RuCoCu2 [P4/mmm], (110) surface, 8.8 Å film | r²SCAN | DOS within ~0.2 eV of E_F: 0.677 states/eV per atom | spin polarisation of the electronic states near the Fermi level: -14.45 % | maximum site-projected spin moment: 2.074 μB